When an ordered monolayer of the sulfonic acid C4H10O3S (R-SO3H → RSO3* + ½ H2, R = butyl) on clean Mo(110) (4.09 molecules per square nanometre, with 2 in the computational cell) is calculated with optB88-vdW on rev-vdW-DF2 geometries (remark: not checked against measurements; noisy by about 0.05 eV), the work function Φ of the uncoated substrate is 4.85 eV.